Calculated properties

r2SCAN+U run on K₄U₃O₁₀ (#65) finished: energy above the hull (EAH) = 20 meV atom⁻¹, mass density = 6.02 g/cm3
HSE06 run on CsTmO₂ (#166) (remark: 4f levels left out) finished: theoretical smallest direct gap = 4.12 eV
r2SCAN shifted to the HSE06 gap + SOC run on K₂UO₄ (#55) finished: photon energy hν at the 1 per micron onset of direct absorption = 4.02 eV, theoretical absorption onset relative to the band gap = 0.32 eV, photon energy hν at the 10 per micron onset of direct absorption = 4.52 eV, direct optical absorption coefficient α at λ = 589 nm = 0.00 per μm, limiting efficiency of a 0.5-micrometre-thick solar cell based on the direct absorption spectrum = 0.2 %
r²SCAN run on ordered Hg₀.₅Zn₀.₅S₂C₂N₂ (#82) finished: elastic tensor component C16 = -0.8 GPa
HSE06 run on K₂Tl₃OsO₆ (#12) finished: theoretical Eg = 0.19 eV
r2SCAN+U run on Na2UPuBr8 (P2/m) finished: opposite-spin valence band edge below the VBM = 2.18 eV, spin splitting between the conduction band edges = 1.75 eV
r2SCAN+U run on BaSr₂CoF₈ (#10) finished: E_f = -3.69 eV per atom
r2SCAN+U run on Sr₄Ca₄Co₅Fe₃O₂₄ (#1) finished: electron occupation of the 3d subshell per cobalt atom = 6.8, cobalt 3d band centre (filled states only, Fermi level at zero) = -5.11 eV, electron occupation of the 3d subshell per iron atom = 5.6, iron 3d band centre (filled states only, Fermi level at zero) = -5.93 eV, electron occupation of the 2p subshell per oxygen atom = 5.1, oxygen 2p band centre (filled states only, Fermi level at zero) = -2.70 eV
r²SCAN run on La₃Cu₄Ge₄ (#71) finished: closest Cu–Ge contact distance = 2.39 Å, closest La–Cu contact distance = 3.17 Å
r²SCAN run on CaIrSi (#129) finished: bare plasma frequency ωpl = 3.83 eV, rms electron group velocity at EF = 4.92 ×10⁵ m/s, product of electrical resistivity ρ and carrier mean free path λ = 17.2 ×10⁻¹⁶ Ω m², ħω_p,min = 3.81 eV, maximum plasma frequency = 3.85 eV, resistivity–mean free path product along the best axis = 16.7 ×10⁻¹⁶ Ω m²
r2SCAN+U shifted to the HSE06 gap run on MnWO₃F₂ (#63) finished: static index of refraction (electronic only) = 1.89, ε∞ = 3.59, refractive index at 589 nm = 1.94, long-wavelength birefringence = 0.086, birefringence at 589 nm = 0.097, Abbe number (νd) = 26
r²SCAN run on CaMg(AsO₄)F (#15) finished: E_f = -2.73 eV per atom
r²SCAN run on La2YZnS5 (Cmc21) finished: elastic tensor component C11 = 148 GPa, elastic tensor component C12 = 47.6 GPa, elastic tensor component C13 = 59.3 GPa, elastic tensor component C22 = 106 GPa, elastic tensor component C23 = 52.9 GPa, elastic tensor component C33 = 100 GPa
r2SCAN+U run on Ra₂Cu₃O₄Br₂ (#139) finished: average Bader volume per Ra atom = 29.1 Å3, average Bader volume per Cu atom = 13.3 Å3, average Bader volume per O atom = 14.5 Å3, average Bader volume per Br atom = 41.5 Å3
r²SCAN run on Sr₂PtGe₂ (#12) (remark: metallic, and in good metals electrons carry most of the heat) finished: B/G = 1.86, longitudinal speed of sound = 3.81 km/s, speed of sound (transverse waves) = 2.13 km/s, mean sound velocity vm = 2.37 km/s, θD = 239 K, amorphous limit of the lattice thermal conductivity = 0.51 W m-1 K-1
r²SCAN run on CuMnS₂ (#115) finished: electron occupation of the 3d subshell per copper atom = 9.6, copper 3d band centre (filled states only, Fermi level at zero) = -2.37 eV, electron occupation of the 3d subshell per manganese atom = 5.3, manganese 3d band centre (filled states only, Fermi level at zero) = -3.09 eV, electron occupation of the 3p subshell per sulfur atom = 4.9, sulfur 3p band centre (filled states only, Fermi level at zero) = -3.61 eV